DFT results

Q: What does mBJ give for Zr3Si3N8 [R3]?
A: The directionally averaged hole effective mass (harmonic mean) is 1.960 m_0.

Q: What does r²SCAN give for tetragonal potassium bromoplatinite (K2PtBr4) [P4/mmm, #123] (remark: doubtful)?
A: The directionally averaged hole effective mass (harmonic mean) is 3.674 m_0.

Q: What does GGA-PBEsol give for BaSrNBr [R3m] (remark: doubtful)?
A: The directionally averaged hole effective mass (harmonic mean) is 6.121 m_0.

Q: What does GGA-PBEsol give for rhombohedral Na2TiMoO6 [R3, #146] (remark: doubtful)?
A: The directionally averaged hole effective mass (harmonic mean) is 2.847 m_0.

Q: What does r²SCAN give for MgCdZnO3 [P3m1] (+2% biaxial strain in the (11-20) plane, other dimensions held)?
A: The directionally averaged hole effective mass (harmonic mean) is 1.127 m_0, the strain energy per atom is 9.677 meV per atom and the average in-plane stress (tensile positive) is 7.100 GPa.

Q: What does DFT-LDA give for monoclinic In2GaAlO6 [Cm, #8] (remark: doubtful)?
A: The directionally averaged hole effective mass (harmonic mean) is 2.041 m_0.

Q: What does LDA+U give for orthorhombic Cu3TaAs2I2 [Cmm2, #35]?
A: The directionally averaged hole effective mass (harmonic mean) is 0.399 m_0.

Task: estimate the rev-vdW-DF2 result for monoclinic SrSn3O4 [Cm, #8].
Answer: directionally averaged hole effective mass (harmonic mean) 1.169 m_0

Task: estimate the GGA-PBEsol result for trigonal ScBN2 [P3m1, #156].
Answer: directionally averaged hole effective mass (harmonic mean) 0.974 m_0

Task: estimate the GGA-PBEsol result for orthorhombic ordered Ga0.75Al0.25N [Amm2, #38] (uniaxially strained by +1% along [010]).
Answer: directionally averaged hole effective mass (harmonic mean) 0.451 m_0, strain energy per atom 0.922 meV per atom and applied uniaxial stress (σ > 0 for tension) 2.790 GPa

Task: estimate the LDA (VWN)+SOC result for rhombohedral potassium lutetium sulfide (KLuS2) [R-3m, #166].
Answer: directionally averaged hole effective mass (harmonic mean) 0.479 m_0

Q: What does rSCAN give for orthorhombic LiBiTi2O6 [Pmm2, #25] (remark: doubtful)?
A: The directionally averaged hole effective mass (harmonic mean) is 2.330 m_0.

Q: What does DFT-LDA give for rhombohedral ordered In1.5Al0.5O3 [R3, #146] (under biaxial strain of -2% in the (10-10) plane) (remark: doubtful)?
A: The directionally averaged hole effective mass (harmonic mean) is 1.892 m_0 and the strain energy per atom is 8.891 meV per atom.

Task: estimate the r²SCAN result for Li2CuW2O8 [P-1] (+3% uniaxial strain along [100]) (remark: doubtful).
Answer: directionally averaged hole effective mass (harmonic mean) 1.567 m_0

Q: What does GGA-PBEsol give for monoclinic KInP2S7 [C2, #5] (-2.25% biaxial strain in (001), no Poisson relaxation)?
A: The directionally averaged hole effective mass (harmonic mean) is 0.843 m_0, the strain energy per atom is 5.671 meV per atom and the average in-plane stress (tensile positive) is -1.622 GPa.

Q: What does DFT-LDA give for monoclinic Cs2SnPbCl3Br3 [Pm, #6] (at a pressure of 1.5 GPa)?
A: The directionally averaged hole effective mass (harmonic mean) is 0.167 m_0.